Computed values

At the phonons alone in PBEsol, at 300 K level, Li7B2 (space group P-6m2) shows a mean free path of electrons at 300 K of 9.1 nm.

According to phonons alone in PBEsol, at 300 K, Ga2Mg (space group Imma) has a mean free path of electrons at 300 K of 5.5 nm.

At the phonons alone in PBEsol, at 300 K level, TaInSeS (space group P3m1) shows a mean free path of electrons at 300 K of 6.1 nm.

According to phonons alone in r²SCAN, at 300 K, Pd2CuZn (space group P4/mmm) has a mean free path of electrons at 300 K of 52.3 nm.

According to phonons alone in PBEsol, at 300 K, B2 PdLi has a mean free path of electrons at 300 K of 31.3 nm.

According to phonons alone in PBEsol, at 300 K, AlAuV4C2 (space group P-6m2) has a mean free path of electrons at 300 K of 8.8 nm.

According to phonons alone in PBEsol, at 300 K, SnAuCaLi (space group F-43m) has a mean free path of electrons at 300 K of 22.2 nm.

According to phonons alone in PBEsol, at 300 K, YMgZn2 (space group Fm-3m) has a mean free path of electrons at 300 K of 11.6 nm.